Simulation summary

| Compound | Space group | Functional | Remark | Energy of mixing ΔE_mix (reference states: SrTiO3 and SrZrO3, both in space group Pm-3m) [meV per atom] |
|---|---|---|---|---|
| ordered SrZr0.5Ti0.5O3 | Fm-3m | MACE-MPA-0 (machine-learned potential) | doubtful: the cell and its end members may not have kept one structure | 4.362 |